First-principles data

Q: What does r2SCAN meta-GGA give for a TaZr gate electrode on amorphous HfO2 (remark: a learned potential made the glass; this method failed a lab check: effective work function on HfO₂)?
A: The effective work function is 3.56 eV.

Task: estimate the r2SCAN+rVV10 result for ZrS2 (0001)/MgO2H2 (0001).
Answer: work of separation 0.261 J/m², shortest distance across 2.46 Å and interface dipole 0.996 eV

Task: estimate the r2SCAN+rVV10 with HSE06 band edges result for a TiO2 (101) (I41/amd)/CsCuO (110) junction.
Answer: valence offset (film less substrate) -2.79 eV and conduction offset (film less substrate) -1.38 eV

Q: What does r2SCAN+rVV10 give for BaMg2As2 (10-11)/BaH2 (011)?
A: The work of separation is 0.706 J/m², the shortest distance across is 1.92 Å and the interface dipole is 0.598 eV.

Q: What does r2SCAN+rVV10 with HSE06 band edges give for a MoSe2 (0001)/MgAl2C2 (0001) junction, coincidence cell 2?
A: The valence offset (film less substrate) is -0.726 eV and the conduction offset (film less substrate) is -1.85 eV.

Task: estimate the r2SCAN+rVV10 with HSE06 band edges result for a HfS3 (001)/cubic C (100) junction, coincidence cell 3.
Answer: valence offset (film less substrate) -0.529 eV and conduction offset (film less substrate) -3.90 eV

As measured, V on Si has a Schottky barrier for electrons of 0.61 eV ((111) face, n-type, polycrystalline contact, XPS).
Task: estimate the r2SCAN with HSE06 band edges result for V on a Si (001) substrate.
Answer: electron barrier 0.442 eV and hole barrier 0.677 eV

Q: What does r2SCAN+rVV10 with HSE06 band edges give for a Ca2ZnN2 (001)/Cu2ZnSnS4 (001) junction?
A: The valence offset (film less substrate) is 0.490 eV and the conduction offset (film less substrate) is 0.759 eV.

Task: estimate the r2SCAN+rVV10 with HSE06 band edges result for an Au (110)/NbFeSb (110) stack (remark: this method failed a lab check: a barrier's change between two metals on one substrate).
Answer: electron barrier 0.717 eV and hole barrier 0.539 eV

Task: estimate the r2SCAN+rVV10 result for body-centered cubic W (110)/Pb2ZrTiO6 (110) [perovskite (100)] (remark: this method failed a lab check: work of separation).
Answer: work of separation 2.19 J/m²

Task: estimate the r2SCAN+rVV10 with HSE06 band edges result for a WS2 (0001)/Xe (111) junction.
Answer: valence offset (film less substrate) 2.41 eV and conduction offset (film less substrate) -3.05 eV

Q: What does r2SCAN+rVV10 give for FePt (001)/VP (10-10)?
A: The work of separation is 4.20 J/m², the shortest distance across is 2.22 Å and the contact potential is -0.486 eV.